- CN2TaW2 (P3m1), at 2 GPa: r2SCAN volume per atom 12.4 Å3/atom
- Zr10CrSb5 (I422), -1% uniaxial strain along [110]: PET-OMAD-S (machine-learned potential) strain-induced change in total energy 1.141 meV atom⁻¹, axial stress under uniaxial loading (tensile positive) -1.783 GPa
- WTaAl10 intermetallic (P312): PBEsol (remark: doubtful) DOS near E_F (about ±0.4 eV) 0.280 states/eV per atom
- cubic dititanium carbide, -1.6% biaxial strain in the (110) plane: PW91 DOS near E_F (about ±0.4 eV) 0.544 states/eV per atom
- Lu2CoAl8 intermetallic (P4/mmm), at 3 GPa: PBEsol DOS near E_F (about ±0.4 eV) 0.309 states/eV per atom
- titanium disulfide, two-dimensional structure: LDA (remark: doubtful) workfunction 5.94 eV
- NiO (R-3m): PBEsol largest local magnetic moment (spin contribution) 1.264 μB; vs experiment: ordered moment 2 μB (rhombohedral, for Ni, neutron diffraction)
- Pt3Zn3Sn2 (Pm), +2.4% shear strain between [010] and [100]: PBEsol average nearest-neighbor distance 2.619 Å, shortest bond length from Pt to its first coordination sphere 2.539 Å, maximum first-shell bond length around platinum 3.224 Å
- rubidium tetrafluoroborate (Cmcm): PBEsol VRH shear modulus G 5.56 GPa, VRH-averaged elastic modulus E 14.77 GPa, Poisson's ratio (Voigt–Reuss–Hill average) 0.330, longitudinal wave velocity of the polycrystalline aggregate 2.884 km/s, v_t (polycrystal) 1.454 km/s
- zirconium hafnium nitride ZrHfN2 (P4/mmm): PBEsol DOS near E_F (about ±0.2 eV) 0.300 states/eV per atom, ⟨v_F⟩ 10.43 10⁵ m/s, VRH shear modulus G 167.3 GPa, VRH-averaged elastic modulus E 417.8 GPa, single-crystal elastic constant C11 496.7 GPa, single-crystal elastic constant C12 234.8 GPa
- GeSb2SeTe3, two-dimensional structure, -1.5% biaxial strain in its plane: PBEsol (remark: doubtful) electron affinity 4.51 eV
- zirconium molybdenum nitride ZrMoN2 (P-3m1): PBEsol mass density 8.255 g/cc, average nearest-neighbor distance 2.205 Å, lattice parameter a 2.934 Å, unit-cell edge length c 5.805 Å, mean bond length between the Zr site and its 6 nearest neighbours 2.285 Å
- tetragonal hafnium oxide: PET-MAD-S 1.6 (machine-learned potential) E − E(P21/c) 46.02 meV atom⁻¹
- GeS4Sb2, two-dimensional structure: HSE06@PBE (remark: doubtful: differences from other cells or methods may come from unequal k-meshes, smearings or other settings) calculated band-gap energy 0.51 eV
- calcium nickel oxide CaNi2O4 (Cmcm): PBE volume per atom 10.2 Å3/atom
- TiTaCo8Cu2 (R3m), -1% uniaxial strain along [0001]: vdW-DF-C09 (remark: doubtful) net spin moment 0.47 μB/atom